We ran HSE on SrCo4P3 (P4/mmm, tetragonal) (remark: doubtful: it includes the strain energy of another functional's geometry) and found that its ΔE_f is -0.5 eV atom⁻¹.

When Ni4CrSe8 (F-43m, cubic) is calculated with r²SCAN (remark: not the ground state; doubtful: the cells may be in different spin or electronic states, so their differences needn't come from the stated change), the ΔE_f is -0.3 eV atom⁻¹.

We ran optB88-vdW on Y3InS6 (Cmc21) (remark: doubtful: it includes the strain energy of another functional's geometry) and found that its ΔE_f is -2.1 eV atom⁻¹.

When NbSeTe (P1) is calculated with r²SCAN+D3(BJ) (remark: doubtful: it includes the strain energy of another functional's geometry), the ΔE_f is -0.7 eV atom⁻¹.